Computed values

wurtzite CdS (P63mc) with Br on 1.39% of the S sites (2.8×10²⁰ cm⁻³), periodic array of neutral dopants, at the undoped r2SCAN+rVV10 lattice, no spin-orbit coupling by TASK on r²SCAN geometries (remark: not checked against measurements) → shift of the valence band edge on doping (aligned at the host's cores) -0.016 eV, spectral weight kept by the valence band edge 98 %, share of the valence band edge on Br 0.1 %, shift of the conduction band edge on doping (aligned at the host's cores) -0.045 eV, spectral weight kept by the conduction band edge 99 %, share of the conduction band edge on Br 0.4 %
chlorine-doped 2H-WS2 (P63/mmc) at a doping level of 5.7×10²⁰ atoms/cm³ (1.56% S-site substitution), bulk layered, fixed cell of the undoped crystal (r2SCAN+rVV10), periodic neutral dopants, mirror-only m site, SOC excluded by r²SCAN on r²SCAN+rVV10 geometries (remark: not checked against measurements; another form is close in energy, and other methods may prefer it) → shift of the valence band edge on doping (aligned at the host's cores) -0.013 eV, spectral weight kept by the valence band edge 99 %, share of the valence band edge on Cl 0.2 %, spin splitting of the valence band edge (minority minus majority) 0.015 eV, shift of the conduction band edge on doping (aligned at the host's cores) -0.033 eV, spectral weight kept by the conduction band edge 85 %
diamond:Si (Fd-3m host, 0.781% Si occupancy of the C sites, 1.4×10²¹ dopants per cm³), neutral dopants in a periodic supercell, undoped r2SCAN lattice parameters, without SOC by HSE06 on r²SCAN geometries (remark: not checked against measurements) → shift of the valence band edge on doping (aligned at the host's cores) 0.071 eV, spectral weight kept by the valence band edge 96 %, share of the valence band edge on Si 2.1 %, shift of the conduction band edge on doping (aligned at the host's cores) -0.031 eV, spectral weight kept by the conduction band edge 98 %, share of the conduction band edge on Si 2.6 %
GaAlAs2 (P-4m2) with C on 3.12% of the Ga sites (3.4×10²⁰ cm⁻³), ordered alloy, periodic array of neutral dopants, at the undoped r2SCAN lattice, no spin-orbit coupling by LAK on r²SCAN geometries (remark: not checked against measurements) → shift of the valence band edge on doping (aligned at the host's cores) -0.003 eV, spectral weight kept by the valence band edge 98 %, share of the valence band edge on C 0.2 %, spin splitting of the valence band edge (minority minus majority) 0.004 eV
GaP:Te (F-43m, N_Te = 3.9×10²⁰ cm⁻³, 1.56% of P sites), neutral dopants in a periodic supercell, undoped r2SCAN lattice parameters, without SOC by TASK on r²SCAN geometries (remark: not checked against measurements) → shift of the valence band edge on doping (aligned at the host's cores) -0.014 eV, spectral weight kept by the valence band edge 99 %, share of the valence band edge on Te 1.4 %, shift of the conduction band edge on doping (aligned at the host's cores) -0.048 eV, spectral weight kept by the conduction band edge 97 %, share of the conduction band edge on Te 1.5 %
P-4m2 InAlP2 with 6.8×10²⁰ Ge atoms/cm³ occupying 6.25% of the Al positions, ordered-alloy model without spin-orbit coupling, periodic arrangement of neutral dopant atoms, undoped bulk r2SCAN cell dimensions by LAK on r²SCAN geometries (remark: not checked against measurements) → shift of the valence band edge on doping (aligned at the host's cores) -0.014 eV, spectral weight kept by the valence band edge 100 %, share of the valence band edge on Ge 0.4 %, spin splitting of the valence band edge (minority minus majority) 0.017 eV, shift of the conduction band edge on doping (aligned at the host's cores) -0.023 eV, spectral weight kept by the conduction band edge 99 %
α-Ga2O3 (R-3c) with Ce on 3.12% of the Ga sites (1.3×10²¹ cm⁻³), periodic array of neutral dopants, at the undoped r2SCAN lattice, no spin-orbit coupling by TASK on r²SCAN geometries (remark: not checked against measurements; dopant states pin the Fermi level, so the carrier count is an estimate) → shift of the valence band edge on doping (aligned at the host's cores) -0.033 eV, spectral weight kept by the valence band edge 80 %, share of the valence band edge on Ce 1.4 %, spin splitting of the valence band edge (minority minus majority) 0.002 eV, shift of the conduction band edge on doping (aligned at the host's cores) 0.120 eV, spectral weight kept by the conduction band edge 91 %
diamond (Fd-3m) with Ge on 1.56% of the C sites (2.8×10²¹ cm⁻³), periodic array of neutral dopants, at the undoped r2SCAN lattice, no spin-orbit coupling by LAK on r²SCAN geometries (remark: not checked against measurements) → shift of the valence band edge on doping (aligned at the host's cores) 0.231 eV, spectral weight kept by the valence band edge 89 %, share of the valence band edge on Ge 6.2 %, shift of the conduction band edge on doping (aligned at the host's cores) -0.020 eV, spectral weight kept by the conduction band edge 95 %, share of the conduction band edge on Ge 3.5 %
cubic BN (F-43m) with Si at 6.25% of the B positions and a dopant density of 5.3 × 10²¹ /cm³, neutral dopants in a periodic supercell, undoped r2SCAN lattice parameters, without SOC by LAK on r²SCAN geometries (remark: not checked against measurements) → shift of the valence band edge on doping (aligned at the host's cores) -0.200 eV, spectral weight kept by the valence band edge 99 %, share of the valence band edge on Si 1.3 %, shift of the conduction band edge on doping (aligned at the host's cores) -0.587 eV, spectral weight kept by the conduction band edge 98 %, share of the conduction band edge on Si 14 %
Si3Ge (P-4m2) with Te on 3.12% of the Ge sites (3.8×10²⁰ cm⁻³), ordered alloy, periodic array of neutral dopants, at the undoped r2SCAN lattice, no spin-orbit coupling by LAK on r²SCAN geometries (remark: not checked against measurements) → shift of the valence band edge on doping (aligned at the host's cores) -0.039 eV, spectral weight kept by the valence band edge 99 %, share of the valence band edge on Te 1.0 %, shift of the conduction band edge on doping (aligned at the host's cores) -0.283 eV, spectral weight kept by the conduction band edge 64 %, share of the conduction band edge on Te 12 %
AlAs (F-43m) with C on 6.25% of the Al sites (1.4×10²¹ cm⁻³), periodic array of neutral dopants, at the undoped r2SCAN lattice, no spin-orbit coupling by TASK on r²SCAN geometries (remark: not checked against measurements) → shift of the valence band edge on doping (aligned at the host's cores) 0.068 eV, spectral weight kept by the valence band edge 95 %, share of the valence band edge on C 1.1 %, spin splitting of the valence band edge (minority minus majority) 0.035 eV, shift of the conduction band edge on doping (aligned at the host's cores) -0.047 eV, spectral weight kept by the conduction band edge 89 %
InSb:Si (F-43m, N_Si = 2.3×10²⁰ cm⁻³, 1.56% of In sites), ordered doping with neutral centers, lattice parameters constrained to undoped r2SCAN+rVV10 values, excluding spin-orbit coupling by LAK on r²SCAN geometries (remark: not checked against measurements) → shift of the valence band edge on doping (aligned at the host's cores) -0.021 eV, spectral weight kept by the valence band edge 98 %, share of the valence band edge on Si 0.1 %, shift of the conduction band edge on doping (aligned at the host's cores) -0.103 eV, spectral weight kept by the conduction band edge 89 %, share of the conduction band edge on Si 2.4 %
Si (Fd-3m) with Be on 1.56% of the Si sites (7.7×10²⁰ cm⁻³), periodic array of neutral dopants, at the undoped r2SCAN lattice, no spin-orbit coupling by HSE06 on r²SCAN geometries (remark: not checked against measurements) → shift of the valence band edge on doping (aligned at the host's cores) 0.263 eV, spectral weight kept by the valence band edge 90 %, share of the valence band edge on Be 5.4 %, shift of the conduction band edge on doping (aligned at the host's cores) 0.097 eV, spectral weight kept by the conduction band edge 99 %, share of the conduction band edge on Be 0.5 %
AlSb (F-43m) with 6.25% of the Sb atoms replaced by Se (1.1×10²¹ cm⁻³), ordered doping with neutral centers, lattice parameters constrained to undoped r2SCAN+rVV10 values, excluding spin-orbit coupling by TASK on r²SCAN geometries (remark: not checked against measurements) → shift of the valence band edge on doping (aligned at the host's cores) -0.108 eV, spectral weight kept by the valence band edge 93 %, share of the valence band edge on Se 1.4 %, shift of the conduction band edge on doping (aligned at the host's cores) -0.186 eV, spectral weight kept by the conduction band edge 63 %, share of the conduction band edge on Se 10 %
Mg-doped Ge (Fd-3m, 3.4×10²⁰ cm⁻³, 0.781 at.% substitutional Mg), neutral dopants in a periodic supercell, undoped r2SCAN lattice parameters, without SOC, CBM taken at L by r2SCAN (remark: not checked against measurements) → shift of the valence band edge on doping (aligned at the host's cores) 0.139 eV, spectral weight kept by the valence band edge 82 %, share of the valence band edge on Mg 1.1 %, shift of the conduction band edge on doping (aligned at the host's cores) 0.039 eV, spectral weight kept by the conduction band edge 95 %, share of the conduction band edge on Mg 0.1 %
InAlP2 (P-4m2) with 3.12% of the P sites occupied by S (6.8×10²⁰ cm⁻³), ordered-alloy model without spin-orbit coupling, periodic arrangement of neutral dopant atoms, undoped bulk r2SCAN cell dimensions by r2SCAN (remark: not checked against measurements) → shift of the valence band edge on doping (aligned at the host's cores) -0.059 eV, spectral weight kept by the valence band edge 98 %, share of the valence band edge on S 1.1 %, shift of the conduction band edge on doping (aligned at the host's cores) -0.049 eV, spectral weight kept by the conduction band edge 93 %, share of the conduction band edge on S 2.7 %
P-4m2 Si3Ge with 3.8×10²⁰ N atoms/cm³ occupying 1.04% of the Si positions, ordered alloy, periodic array of neutral dopants, site next to 4 Si, undoped r2SCAN lattice, site symmetry m, no SOC by r2SCAN (remark: not checked against measurements; another form is close in energy, and other methods may prefer it) → shift of the valence band edge on doping (aligned at the host's cores) -0.016 eV, spectral weight kept by the valence band edge 94 %, share of the valence band edge on N 1.1 %, spin splitting of the valence band edge (minority minus majority) -0.009 eV, shift of the conduction band edge on doping (aligned at the host's cores) 0.004 eV, spectral weight kept by the conduction band edge 97 %
In-site-doped InP (F-43m) with 3.1×10²⁰ Tl atoms per cm³ (1.56% of that sublattice), neutral dopant repeated periodically, cell clamped at the dopant-free r2SCAN+rVV10 lattice, SO coupling ignored by r2SCAN (remark: not checked against measurements) → shift of the valence band edge on doping (aligned at the host's cores) 0.008 eV, spectral weight kept by the valence band edge 100 %, share of the valence band edge on Tl 0.5 %, shift of the conduction band edge on doping (aligned at the host's cores) -0.024 eV, spectral weight kept by the conduction band edge 99 %, share of the conduction band edge on Tl 1.8 %
Zn2SnO4 (P4122) with Ge on 6.25% of the Sn sites (7.7×10²⁰ cm⁻³), periodic array of neutral dopants, at the undoped r2SCAN lattice, no spin-orbit coupling by LAK on r²SCAN geometries (remark: not checked against measurements) → shift of the valence band edge on doping (aligned at the host's cores) 0.005 eV, spectral weight kept by the valence band edge 99 %, share of the valence band edge on Ge 0.0 %, shift of the conduction band edge on doping (aligned at the host's cores) -0.013 eV, spectral weight kept by the conduction band edge 100 %, share of the conduction band edge on Ge 1.5 %
Ge-doped Zn2SnO4 (P4122), 6.25% Ge_Zn, 1.5×10²¹ cm⁻³, periodic neutral impurity centers of point group 2, first coordination shell of 4 O, pristine r2SCAN lattice vectors, non-SOC calculation by HSE06 on r²SCAN geometries (remark: not checked against measurements; another form is close in energy, and other methods may prefer it) → shift of the valence band edge on doping (aligned at the host's cores) -0.026 eV, spectral weight kept by the valence band edge 97 %, share of the valence band edge on Ge 0.1 %
O-doped InN (P63mc, 2.78% of N sites substituted, 8.9×10²⁰ cm⁻³), neutral dopants in a periodic supercell, undoped r2SCAN lattice parameters, without SOC by HSE06 on r²SCAN geometries (remark: not checked against measurements) → shift of the valence band edge on doping (aligned at the host's cores) -0.046 eV, spectral weight kept by the valence band edge 95 %, share of the valence band edge on O 0.4 %, shift of the conduction band edge on doping (aligned at the host's cores) -0.175 eV, spectral weight kept by the conduction band edge 99 %, share of the conduction band edge on O 1.1 %
bromine-doped 2H-MoS2 (P63/mmc) at a doping level of 3.7×10²⁰ atoms/cm³ (1% S-site substitution), bulk layered, fixed cell of the undoped crystal (r2SCAN+rVV10), periodic neutral dopants, mirror-only m site, SOC excluded by r²SCAN on r²SCAN+rVV10 geometries (remark: not checked against measurements; another form is close in energy, and other methods may prefer it) → shift of the valence band edge on doping (aligned at the host's cores) -0.007 eV, spectral weight kept by the valence band edge 99 %, share of the valence band edge on Br 0.1 %, spin splitting of the valence band edge (minority minus majority) 0.011 eV, shift of the conduction band edge on doping (aligned at the host's cores) -0.021 eV, spectral weight kept by the conduction band edge 80 %
InSb:C (F-43m, N_C = 4.5×10²⁰ cm⁻³, 3.12% of In sites), ordered doping with neutral centers, lattice parameters constrained to undoped r2SCAN+rVV10 values, excluding spin-orbit coupling by r2SCAN (remark: not checked against measurements; its carriers are neither clearly free nor bound) → shift of the valence band edge on doping (aligned at the host's cores) -0.029 eV, spectral weight kept by the valence band edge 95 %, share of the valence band edge on C 0.4 %
oxygen-doped 2H-WSe2 (P63/mmc) at a doping level of 3.2×10²⁰ atoms/cm³ (1% Se-site substitution), bulk layered compound, periodic impurities in the neutral charge state, lattice vectors from r2SCAN+rVV10 before doping, SOC off by LAK on r²SCAN+rVV10 geometries (remark: not checked against measurements) → shift of the valence band edge on doping (aligned at the host's cores) 0.021 eV, spectral weight kept by the valence band edge 98 %, share of the valence band edge on O 0.7 %, shift of the conduction band edge on doping (aligned at the host's cores) 0.017 eV, spectral weight kept by the conduction band edge 97 %, share of the conduction band edge on O 0.2 %